Calculated properties

crystal	system	functional	remark	shortest nonbonded distance from H of the adsorbed species to O of the substrate surface [Å]
pyridine adsorbed on α-cristobalite SiO2(101) with 4.9 OCH3 per nm²	adsorbed without dissociation, 0.61/nm²	r2SCAN+rVV10	distant slab atoms move, so it may depend on the cell's size	2.46